Computed values

Task: estimate the r2SCAN+rVV10 result for tetragonal SrMgSb<sub>2</sub> (I4/mmm, No. 139).
Answer: E<sub>f</sub> -0.86 eV per atom

Task: estimate the r2SCAN result for cubic Mn<sub>3</sub>Ni<sub>9</sub>Ga<sub>4</sub> (Pm-3m, No. 221).
Answer: E<sub>f</sub> -0.34 eV per atom

Task: estimate the r2SCAN+rVV10 result for rhombohedral Rb<sub>3</sub>Sc<sub>3</sub>SnSe<sub>8</sub> (R-3m, No. 166).
Answer: E<sub>f</sub> -1.58 eV per atom

Q: What does r2SCAN+rVV10 give for CsZnPuTe₃ (Cmcm, #63)?
A: The E<sub>f</sub> is -1.18 eV per atom.

Q: What does r2SCAN+rVV10 give for triclinic ZrSeSI<sub>2</sub> (P-1, No. 2)?
A: The E<sub>f</sub> is -1.07 eV per atom.

Q: What does r2SCAN give for orthorhombic Cu<sub>3</sub>In (Pmmn, No. 59)?
A: The E<sub>f</sub> is -0.01 eV per atom.

Q: What does r2SCAN+U give for Rb2CuCoCl6 (C2/m)?
A: The E<sub>f</sub> is -1.45 eV per atom.

Task: estimate the r2SCAN+rVV10 result for trigonal CsCdAsBr<sub>6</sub> (P312, No. 149).
Answer: E<sub>f</sub> -0.98 eV per atom

Task: estimate the r2SCAN+rVV10 result for C9H4N3OSTl (P21/c).
Answer: E<sub>f</sub> 0.09 eV per atom

Q: What does r2SCAN give for rhombohedral Sc<sub>2</sub>Cu<sub>2</sub>Zn<sub>15</sub> (R-3m, No. 166)?
A: The E<sub>f</sub> is -0.20 eV per atom.

Q: What does r2SCAN give for tetragonal Sr<sub>2</sub>Rh<sub>4</sub>GaGe<sub>3</sub> (P-4m2, No. 115)?
A: The E<sub>f</sub> is -0.78 eV per atom.

Task: estimate the r2SCAN result for Ca3AuZn3 (C2/m).
Answer: E<sub>f</sub> -0.42 eV per atom

Task: estimate the r2SCAN result for tetragonal ZrNi<sub>4</sub>B<sub>4</sub> (P4<sub>2</sub>/nmc, No. 137).
Answer: E<sub>f</sub> -0.46 eV per atom

Q: What does r2SCAN give for rhombohedral YZr<sub>2</sub>Fe<sub>9</sub> (R-3m, No. 166)?
A: The E<sub>f</sub> is -0.12 eV per atom.

Task: estimate the r2SCAN+U result for monoclinic RbLiPuBr<sub>5</sub> (C2/c, No. 15).
Answer: E<sub>f</sub> -1.93 eV per atom

Q: What does r2SCAN give for V7Ni (Im-3m)?
A: The E<sub>f</sub> is -0.05 eV per atom.

Task: estimate the r2SCAN+rVV10 result for rhombohedral Cs<sub>2</sub>K<sub>2</sub>HgAs<sub>2</sub> (R-3m, No. 166).
Answer: E<sub>f</sub> -0.55 eV per atom

Q: What does r2SCAN give for monoclinic La<sub>12</sub>Cu<sub>6</sub>O<sub>25</sub> (C2, No. 5)?
A: The E<sub>f</sub> is -2.79 eV per atom.

Q: What does r2SCAN give for Ti2Nb4C3S3 (C2/c)?
A: The E<sub>f</sub> is -1.13 eV per atom.

Q: What does r2SCAN+rVV10 give for monoclinic Bi<sub>2</sub>SbS<sub>4</sub>Cl (C2/m, No. 12)?
A: The E<sub>f</sub> is -0.53 eV per atom.

Q: What does r2SCAN give for orthorhombic NiRhAs (Pnma, No. 62)?
A: The E<sub>f</sub> is -0.40 eV per atom.

Q: What does r2SCAN give for Y3Pt5 (Cmcm)?
A: The E<sub>f</sub> is -1.24 eV per atom.

Task: estimate the r2SCAN+U result for orthorhombic ZrVO<sub>4</sub> (Cmmm, No. 65).
Answer: E<sub>f</sub> -3.05 eV per atom

Task: estimate the r2SCAN result for rhombohedral LaIr<sub>2</sub>PdAl<sub>4</sub> (R-3m, No. 166).
Answer: E<sub>f</sub> -0.87 eV per atom

Q: What does r2SCAN+rVV10 give for hexagonal Sr<sub>4</sub>Rh<sub>2</sub>CuZn (P-6m2, No. 187)?
A: The E<sub>f</sub> is -0.26 eV per atom.

Task: estimate the r2SCAN result for monoclinic Sr<sub>6</sub>IrIn<sub>2</sub> (P2<sub>1</sub>/c, No. 14).
Answer: E<sub>f</sub> -0.32 eV per atom

Q: What does r2SCAN give for cubic Sc<sub>12</sub>Pd<sub>6</sub>Bi (Im-3, No. 204)?
A: The E<sub>f</sub> is -0.64 eV per atom.

Task: estimate the r2SCAN result for orthorhombic BaZn(TeO<sub>3</sub>)Cl<sub>2</sub> (Pnma, No. 62).
Answer: E<sub>f</sub> -1.94 eV per atom

Task: estimate the r2SCAN result for monoclinic Ba<sub>5</sub>Ag<sub>2</sub>Au (C2/c, No. 15).
Answer: E<sub>f</sub> -0.32 eV per atom

Q: What does r2SCAN give for orthorhombic Na<sub>2</sub>LiUSe<sub>4</sub> (Fmmm, No. 69)?
A: The E<sub>f</sub> is -1.42 eV per atom.

Q: What does r2SCAN give for tetragonal CePrSbO<sub>2</sub> (I4mm, No. 107)?
A: The E<sub>f</sub> is -2.88 eV per atom.

Q: What does r2SCAN give for orthorhombic Ca<sub>2</sub>PtAu (Amm2, No. 38)?
A: The E<sub>f</sub> is -0.92 eV per atom.